First-principles data

## a-InGaZnO₄ at a low density of 5.24 g/cm³, In atom (bonded to 5 O; to 4 O without the defect; 3.27 Å from the defect) at an O vacancy (charge 0; the missing O was bonded to 3 In and 1 Zn; nearest metals In at 1.5 Å, In at 2.0 Å, Zn at 2.8 Å, In at 2.8 Å and In at 3.3 Å)
LAK on r2SCAN geometries results
remark: such values missed their lab check, which had only other elements; a learned potential made the glass
indium-115 quadrupolar coupling C_Q: 210 MHz